formula, case, theory, remark, "classical electron trapping barrier from configuration-coordinate potential energy curves, defect charge 0 before capture [eV]", Marcus barrier for electron capture in charge state 0 [eV], "E_b (Marcus), hole capture, q = -1 [eV]"
elemental silicon, "pair made of a vacancy and the F interstitial, total magnetic moment 1 μB for q = 0 and 2 μB for q = -1", DFT-HSE06, "the spin is unsure; the carrier changes its orbital on the way; such barriers missed their lab check, and real ones can be far lower", 0.00, 0.00, 0.70